Simulation summary

Task: estimate the PBE0-D3(BJ)/SMD//B3LYP-D4 result for the aqueous reaction H2O + [BF2(OH)(OSiH3)]⁻ → [BF2(OH)2]⁻ + SiH3(OH) (1 M in pure H2O, no dissociation, no explicit solvent waters) (remark: checked against only a few measurements).
Answer: free energy of reaction ΔG<sub>r</sub> (T = 25 °C) 4.5 kJ mol⁻¹

Task: estimate the ωB97M-V//r²SCAN+rVV10 result for the reaction O-H* + Hf(NMe2)4 → O-Hf(NMe2)3* + HNMe2 (Hf(NMe2)4 = tetrakis(dimethylamido)hafnium) at a full inhibitor layer of butylphosphonic acid (bound by BuPO3H2 + OH* → PC4H10O3* + H2O; 3.3 per nm²) on amorphous HfO<sub>2</sub> surface bearing 6.7 OH groups per nm² (A = 1.19 nm² per cell) (remark: not checked against measurements; one patch of a glass that a learned potential made).
Answer: reaction energy with the products still adsorbed, referenced to the separated reactants 0.83 eV and ΔE, separated reactants → separated products -0.26 eV

Q: What does r²SCAN+rVV10 give for Sr/Ti co-substituted wurtzite GaN with cation-site fractions of 12.5% Sr and 12.5% Ti (stress-free, single Ga<sub>36</sub>Sr<sub>6</sub>Ti<sub>6</sub>N<sub>48</sub> special quasirandom structure, lowest-barrier path found without constraints for polarization reversal in 48 formula units)?
A: The volume per cation at the transition state is 25.06 Å3, the (c/a)_TS is 1.590 and the calculated energy gap (at the transition state) is 1.4 eV.

Q: What does ωB97M-V//r²SCAN+rVV10 give for GaEt3 adsorbed on amorphous Si3N4 with 4.3 NH2 and 4.3 NH per nm² (0.86 intact molecules per nm²) (remark: not checked against measurements; one small patch, and a learned potential made the glass; the surface is metastable, as it has a lower form)?
A: The adsorption energy (negative if bound) is -1.41 eV.

Task: estimate the r²SCAN result for an O atom (bonded to 1 In, 1 Ga and 2 Zn; 3.03 Å from the defect) at an O vacancy (charge 0; the missing O was bonded to 1 In, 1 Ga and 1 Zn; nearest metals In at 1.6 Å, Ga at 1.6 Å, Zn at 2.7 Å, Zn at 3.1 Å and Ga at 3.4 Å) in a-InGaZnO<sub>4</sub> (remark: such values missed their lab check; a learned potential made the glass).
Answer: oxygen-17 quadrupolar coupling C_Q 1.97 MHz and quadrupolar asymmetry parameter η<sub>Q</sub> 0.78

Q: What does transition-state theory on optB88-vdW//r²SCAN+rVV10 give for the reaction O-[C3H9Si]* + AlMe2(OiPr) → O-AlMe(OiPr)* + [C3H9Si]Me (AlMe2(OiPr) = isopropoxodimethylaluminium) at a full inhibitor layer of (dimethylamino)trimethylsilane (bound by SiMe3(NMe2) + H* → SiC3H9* + C2H7N; 2.8 per nm²), less one molecule per cell, on amorphous SiO<sub>2</sub> surface bearing 4.1 OH groups per nm² (at a gas pressure of 10 Pa, in a 1.45 nm² simulation cell) (remark: not checked against measurements; one patch of a glass that a learned potential made; the slab has a lower form; with estimated vibrations)?
A: The log10 of the forward rate constant from the adsorbed state (s⁻¹) at 250 °C is -3.5.

Q: What does r²SCAN+rVV10//rev-vdW-DF2 give for the reaction CHC(O)CHO* + O* → CHC(O)CO* + OH* on the Cu(111) surface (remark: not checked against measurements)?
A: The reaction energy relative to isolated adsorbed species, without coadsorbate interactions is 0.05 eV.

Task: estimate the HSE result for V_O near the SiO<sub>2</sub>/Si<sub>3</sub>N<sub>4</sub> interface (layer: amorphous Si<sub>3</sub>N<sub>4</sub>, distance from interface 2: 0.4 Å, bonded atoms: 2 Si) (remark: one site in one model).
Answer: net spin magnetic moment in charge state 0 0.00 Bohr magnetons and minimum silicon–silicon separation across the vacancy in the 0 charge state 2.65 Å